DFT results

1. Cs2Fe2VO5(PO4) (C2/m): r²SCAN+U enthalpy of formation -2.21 eV/atom
2. hexagonal Y₂MoFe₃ (#194): GGA-PBEsol enthalpy of formation 0.01 eV/atom
3. ZrMo2N4 (Pbcm): r2SCAN meta-GGA enthalpy of formation -1.13 eV/atom
4. orthorhombic Ga₂TaO₅ (#29): r2SCAN meta-GGA enthalpy of formation -2.42 eV/atom
5. Na2GeS3 (Cmc21): r2SCAN meta-GGA enthalpy of formation -0.98 eV/atom
6. Ga3VO7 (C2): r2SCAN meta-GGA enthalpy of formation -2.16 eV/atom
7. LuYCo2C2 (P-4m2): r2SCAN meta-GGA enthalpy of formation -0.38 eV/atom
8. CuIn2O4 (Imma): r²SCAN+U enthalpy of formation -1.52 eV/atom
9. orthorhombic ScFe₂Si₂ (#57): r2SCAN meta-GGA enthalpy of formation -0.57 eV/atom
10. trigonal Mn₃(P₂S₆)S (#156): r²SCAN+rVV10 enthalpy of formation -0.60 eV/atom
11. monoclinic Y₂Pt₃Si (#14): r2SCAN meta-GGA enthalpy of formation -1.27 eV/atom
12. orthorhombic Pt₂SnVSe₆ (#58): r²SCAN+rVV10 enthalpy of formation -0.57 eV/atom
13. monoclinic CoFeVO₅ (#15): r²SCAN+U enthalpy of formation -1.88 eV/atom
14. Mn2Pd2GaGe (P-3m1): r2SCAN meta-GGA enthalpy of formation -0.44 eV/atom
15. monoclinic Zn₃O₂(CO₃) (#4): r²SCAN+rVV10 enthalpy of formation -1.59 eV/atom
16. hexagonal LiBC (#194): r2SCAN meta-GGA enthalpy of formation -0.45 eV/atom
17. monoclinic SrMo₆Se₅S (#6): r²SCAN+rVV10 enthalpy of formation -0.82 eV/atom
18. trigonal Co₃Ni₃C (#164): r2SCAN meta-GGA enthalpy of formation 0.06 eV/atom
19. pyrite-type ZnSe₂: r2SCAN meta-GGA enthalpy of formation -0.43 eV/atom
20. wurtzite MgO: r²SCAN+U enthalpy of formation -2.93 eV/atom; vs measured: MgO (NaCl type, Fm-3m): formation enthalpy = -601.7 kJ/mol (298 K)
21. orthorhombic CoAlB (#47): r2SCAN meta-GGA enthalpy of formation -0.25 eV/atom
22. Ta2NiO4Se2 (Pm): r²SCAN+rVV10 enthalpy of formation -2.12 eV/atom
23. rhombohedral MgPNS₂ (#148): r²SCAN+rVV10 enthalpy of formation -0.84 eV/atom
24. orthorhombic Al₂Si (#51): r2SCAN meta-GGA enthalpy of formation 0.03 eV/atom